Simulation summary

crystal  space group  case  method  result
indium phosphate (InPO₄)  Pnma  -2.4% [010] uniaxial strain  DFT-r2SCAN  calculated Eg (direct) 3.974 eV
TiGeSi2N4O2  P1  -  HSEsol  calculated Eg (direct) 4.109 eV
CaZn3O4  Amm2  +2% biaxial strain in the (010) plane  rigid-ion Morse (force field)  elastic strain energy 6.006 meV atom⁻¹; mean in-plane normal stress in the tension-positive convention 3.448 GPa
AlTaO4  P-4m2  -  revTPSS  calculated Eg (direct) 3.076 eV